HSE06 gives a (110) slab of vacancy-ordered double perovskite Cs2HfI6 (top layer half a layer of I, then Cs2HfI2, from the bulk band edges) an electron affinity of 3.46 eV.